First-principles data

r²SCAN predicts that Cl on O's site in amorphous InGaZnO4 (Fermi level at the conduction band minimum, against ½Cl2 and ½O2) (remark: a learned potential made the glass; not checked against measurements; some of its traps are shallow in r2SCAN, and may ionise in a larger cell) has a root-mean-square deviation of the formation energy from its site average, charge -1 of 0.63 eV.